Calculated properties

SrGaGeH (space group No. 156), -2% biaxial strain in the (10-10) plane
functional: PBEsol
E_strained − E_unstrained: 5.174 meV atom⁻¹
mean in-plane stress (negative in compression): -2.254 GPa

NaCl-type lutetium monosulfide, -3% biaxial strain in the (110) plane, other dimensions held
functional: PET-OMat-S (machine-learned potential)
E_strained − E_unstrained: 27.34 meV atom⁻¹
mean in-plane stress (negative in compression): -8.296 GPa

MgZnAl4O8 (space group F-43m), +0.75% biaxial strain in the (111) plane
functional: rigid-ion Morse (force field)
E_strained − E_unstrained: 1.376 meV atom⁻¹
mean in-plane stress (negative in compression): 3.116 GPa

WZ aluminum arsenide, +3.6% biaxial strain in the (10-10) plane
functional: PBEsol
E_strained − E_unstrained: 26.19 meV atom⁻¹
mean in-plane stress (negative in compression): 4.851 GPa

Fe5NiO8 (space group R-3m), +1% biaxial strain in the (0001) plane, other dimensions held
functional: PET-OMat-S (machine-learned potential)
remark: not the ground state
E_strained − E_unstrained: 2.353 meV atom⁻¹
mean in-plane stress (negative in compression): 3.389 GPa

Sr3Ti2HfO9 (space group P4/mmm), +1.5% biaxial strain in the (001) plane
functional: PET-OMat-S (machine-learned potential)
E_strained − E_unstrained: 6.243 meV atom⁻¹
mean in-plane stress (negative in compression): 4.963 GPa

cadmium diarsenide (space group No. 98), +2% biaxial strain in the (001) plane
functional: PBEsol+D3(BJ)
E_strained − E_unstrained: 3.461 meV atom⁻¹
mean in-plane stress (negative in compression): 1.231 GPa

BaCrSb2 (space group No. 139), +2.4% uniaxial strain along [100]
functional: MACE-MPA-0 (machine-learned potential)
E_strained − E_unstrained: 2.648 meV atom⁻¹
longitudinal stress in uniaxial tension (+) or compression (−): 1.135 GPa